Compound; Space group; System; Functional; Remark; Result
fluorinated (111) surface of cubic bixbyite In2O3, 3.4 F atoms/nm²; -; ligand transfer F* + SiCl3(CH3) → Cl* + SiFCl2(CH3), which hands Cl to a top In atom (originally bonded to 3 O and 3 F), 1.78 nm² cell; transition-state theory on ωB97M-V//r²SCAN+rVV10; r2SCAN+rVV10 missed its lab check on barriers; "lg(r/s⁻¹) per free surface site at 150 °C, starting from the gas at a pressure of 1 Torr -3.6; lg(r/s⁻¹) per free surface site at 250 °C, starting from the gas at a pressure of 1 Torr -2.9; lg(r/s⁻¹) per free surface site at 350 °C, starting from the gas at a pressure of 1 Torr -2.3"
Mo((CH3)3CN)2(N(CH3)2)2 adsorbed on Mo(110) precovered with 9.1 CO per nm²; -; 1.75 nm² cell; optB88-vdW//rev-vdW-DF2; the same calculation in rev-vdW-DF2 missed its lab check on clean surfaces; E_ads (negative if bound) -1.43 eV
an extra Sc atom in organosilicate glass (SiCOH) with one methyl group to three Si; -; charge +2, Fermi level at mid-gap, mean over cells' lowest sites; PBEsol on r²SCAN geometries; "not checked against measurements; the glass is a bond-switching model"; "formation energy in the Sc-rich limit (bulk Sc reference) 0.96 eV; solution energy (atomic Sc reference) -3.57 eV"
Mg-doped rutile TiO2 with 1 Mg replacing Ti and 1 O vacancy per 8 formula units; -; lowest arrangement found, (101) film clamped to the lattice of MoO2, space group P1, the ideal rutile cell's axes; LDA; "not checked against measurements; for one orientation of the dopants; the film keeps a shear from its dopants' order"; "a-axis lattice constant 4.578 Å; lattice constant b 4.815 Å; c 2.920 Å"
diamond cubic silicon; -; Au substitutional next to interstitial vanadium, charge 0, spin 1, about C3v symmetry, nucleus: Si with 4 Si at 2.33 to 2.36 Å, 4.79 Å from the atom with the most spin, mean of 3 alike; PBEsol on HSE06 geometries; the isotropic part lacks core polarization; "²⁹Si isotropic hf coupling (Axx + Ayy + Azz)/3 -15.0 MHz; ²⁹Si anisotropic hyperfine parameter b (with A∥ = a + 2b) -0.77 MHz"
OH⁻ attack on Si(OH)3-F in water leading to Si–F cleavage; -; 1 further explicit water, etchant at 1 mol/L, associative path; LC-ωPBE-D3(BJ)/SMD//B3LYP-D4; "this method missed its lab check; with so few waters the separated reactants lie too high, so the etchant seems too reactive"; "reactant-complex free energy at 25 °C, referenced to the free reactants -36.5 kJ mol⁻¹; relative Gibbs energy of TS1 (Si-O bond forming and H transfer, 25 °C, separated reactants taken as zero) 11.0 kJ mol⁻¹; ΔG(INT) vs. separated reactants (adduct, 25 °C) -47.3 kJ mol⁻¹; ΔG‡(TS2) with respect to the separated reactants for Si–F bond scission at 25 °C -35.6 kJ mol⁻¹; Gibbs free energy change from the separated reactants to the product complex at 25 °C -54.9 kJ mol⁻¹"
the gas-phase dissociation Si(OMe)3(acac)⁺ → Si(OMe)3 + acac⁺ (rearranged); -; acac: acetylacetonato; ωB97M-V//ωB97X-D3(BJ); not checked against measurements; ΔE_diss(0 K) 4.72 eV
gallium nitride; P63mc; Co on Ga's site at the threading edge (a-type) dislocation, Burgers vector 1/3⟨11-20⟩, line along [0001], glide plane (1-100), core structure: 5/7 ring, one defect per 10.4 Å of line; dielectric-dependent r²SCAN hybrid on r²SCAN geometries; the same calculation in r2SCAN missed its lab check in Si; defect–dislocation binding energy (>0 attractive), Fermi level 51% up the band gap, core charge +1, bulk charge -1 1.56 eV